[DFT-r2SCAN] chalcopyrite BeSiAs2 (I-42d): computed energy gap = 1.32 eV
[DFT-HSE06] Th₂AsON (P2/m): computed energy gap = 1.21 eV